Task: estimate the DFT-r2SCAN result for Ta2SnMg2O9(001) surface (C2/c, no. 15).
Answer: surface energy 1.39 J/m²

Task: estimate the DFT-r2SCAN result for the (112) facet of scandium nickel borocarbide (ScNi2B2C) (I4/mmm, no. 139) (NM calculation).
Answer: surface energy 1.80 J/m²

Task: estimate the DFT-PBEsol result for the (111) surface of TiVTc4 (P4/mmm).
Answer: surface energy 3.20 J/m²

Q: What does DFT-r2SCAN give for NbTaN2(20-23) surface (P-6m2, no. 187)?
A: The surface energy is 2.89 J/m².

Q: What does r2SCAN+rVV10 give for Au4Cs(113) surface (Fmmm, no. 69) (remark: perhaps lowered by a distortion)?
A: The surface energy is 0.52 J/m².

Task: estimate the DFT-r2SCAN result for Be6Ni2Si(101) surface (I41/amd, no. 141) (NM calculation).
Answer: surface energy 2.07 J/m²

Task: estimate the DFT-r2SCAN result for D03-ordered CoFe3(210) surface.
Answer: surface energy 2.75 J/m²

Task: estimate the DFT-r2SCAN result for Zr3C2N(01-12) surface (P-3m1, no. 164).
Answer: surface energy 1.64 J/m²

Q: What does r2SCAN+rVV10 give for CsAsTe(111) surface (P-421c, no. 114) (remark: perhaps lowered by a distortion)?
A: The surface energy is 0.26 J/m².

Task: estimate the DFT-r2SCAN result for MoNbSi4(102) surface (P4/mmm, no. 123).
Answer: surface energy 2.20 J/m²

Q: What does DFT-r2SCAN give for Ni8Ge3O16As(001) surface (Pm, no. 6)?
A: The surface energy is 1.18 J/m².

Q: What does DFT-r2SCAN give for Bi3Rh2CoHf3(101) surface (I-4m2, no. 119) (NM calculation) (remark: may be polar)?
A: The surface energy is 1.68 J/m².

Q: What does DFT-r2SCAN give for the (11-21) surface of KGa4AlSnP6 (P3m1) (remark: may be polar)?
A: The surface energy is 0.87 J/m².

Q: What does DFT-PBEsol give for the (101) surface of Zn2HfTiN4 (Pc)?
A: The surface energy is 1.40 J/m².

Q: What does DFT-r2SCAN give for ScLiCs2F6(110) surface (Fm-3m, no. 225) (remark: perhaps lowered by a distortion)?
A: The surface energy is 0.31 J/m².

Q: What does r2SCAN+rVV10 give for the (10-14) facet of thallium antimony ditelluride (TlSbTe2) (R-3m, no. 166)?
A: The surface energy is 0.32 J/m².